First-principles data

Formula  Symmetry  Functional  Result
orthorhombic Cu2MgGeTe4  Pmn21  r²SCAN+rVV10  formation energy per atom -0.3 eV per atom
MgFeB4  Cmmm  r2SCAN  maximum magnetic moment on an individual atom 1.05 μ_B; saturation magnetic polarisation Js 0.00 T; absolute spin polarisation at the Fermi level 0.0 %; magnetic energy difference ΔE = E_other − EFM (lowest-energy other order) -35.8 meV per magnetic atom